Simulation summary

With PBE, we obtain for MnSn [P6$_3$/mmc, no. 194] a maximum atomic magnetic moment μ$_{max}$ of 3.09 μB, a magnetisation μ$_{0M}$ of 0.00 T, a magnitude of the spin polarisation P at the Fermi energy of 0.0 % and an energy of the lowest non-ferromagnetic order relative to the ferromagnetic state of -40 meV per magnetic atom.

Calculations on Ag$_2$MnV$_2$O$_8$ [P1, no. 1] with r²SCAN+U yield a ΔH$_f$ of -1.74 eV atom⁻¹.

Calculations on LiCrTc$_2$O$_6$ [R3, no. 146] with r2SCAN yield a theoretical density of 5.67 g/cm^3, a formation energy ΔE$_{cp}$ relative to the most competing phases of 40 meV/atom and an atomization energy per atom of 5.40 eV atom⁻¹.

With r²SCAN+rVV10, we obtain for Cs$_5$Rb$_3$Ca$_4$Cl$_{16}$ [Pmc2$_1$, no. 26] an average volume per atom of 33.9 A^3/atom.

With r²SCAN+U, we obtain for Li2Mn3SbO8 [C2/m] a calculated bandgap of 0.64 eV.

Calculations on Tl3LuNb2O8 [P-3m1] with r²SCAN+rVV10 yield a net spin moment of 0.00 μB/atom.

With HSE06, we obtain for KAuCl3 [#12] a calculated smallest valence-to-conduction band separation at the same k-point of 1.40 eV.

Calculations on KFeCr$_2$O$_8$ [C2/m, no. 12] with r2SCAN yield a net spin moment of 0.00 μB/atom.